First-principles data

r2SCAN meta-GGA predicts that Na2CrNpSe4 in P2/m has a chromium site moment of 3.28 Bohr magnetons and a neptunium site moment of 3.53 Bohr magnetons. r2SCAN shifted to the HSE06 gap predicts that URuS3 (uranium ruthenium sulfide) in Pnma, No. 62 has a refractive index extrapolated to infinite wavelength of 3.74, an ε∞ of 14.0, a refractive index at 589 nm of 4.36, a long-wavelength birefringence of 0.220, an optical birefringence at 589 nm of 1.322 and a direct absorption edge (α = 1 μm⁻¹) of 1.61 eV. r2SCAN meta-GGA predicts that YWFe6Co5 in Imm2 has an enthalpy of formation of 0.02 eV atom⁻¹. r2SCAN+rVV10 predicts that Rb3Re2NCl10 in I4/mmm has a 3p orbital population per Cl atom (occupied states) of 5.5 and a centroid of the occupied Cl 3p PDOS (E_VBM = 0) of -2.40 eV. r2SCAN+rVV10 predicts that Pd2S3 (palladium sulfide) in Pmmn, No. 59 (remark: elastically unstable) has a mass density of 4.84 g cm⁻³. r2SCAN meta-GGA gives Y3ZnAl3Sn2 in P-62m a 4d orbital population per Y atom (occupied states) of 2.3, a normalized first moment of the occupied Y 4d projected density of states about EF of -2.33 eV, a 3d orbital population per Zn atom (occupied states) of 9.9, a normalized first moment of the occupied Zn 3d projected density of states about EF of -8.04 eV, a 3p orbital population per Al atom (occupied states) of 2.3 and a normalized first moment of the occupied Al 3p projected density of states about EF of -3.42 eV. r2SCAN meta-GGA predicts that ZrTi2Ga2 in P4/mbm has a K0 of 113 GPa. r2SCAN+U predicts that VOF in Pnma, No. 62 has an electron effective mass m* of 2.50 mₑ. r2SCAN meta-GGA predicts that CaSc2Po4 in P2/m, No. 10 has a non-SOC r2SCAN band gap of 0.30 eV. r2SCAN meta-GGA predicts that Ti2VIr in P42/mmc has a reflectivity (450 nm) of 55 %, a reflectivity (550 nm) of 64 %, a reflectivity (633 nm) of 65 % and a reflectivity (650 nm) of 66 %. r2SCAN meta-GGA gives Sc3AgN (scandium silver nitride) in Imma, No. 74 an average QTAIM atomic volume of Sc of 11.8 Å^3, an average QTAIM atomic volume of Ag of 35.6 Å^3 and an average QTAIM atomic volume of N of 14.8 Å^3. r2SCAN+U gives AlVO3 (aluminum vanadium oxide) in P1, No. 1 an enthalpy of formation of -2.87 eV atom⁻¹.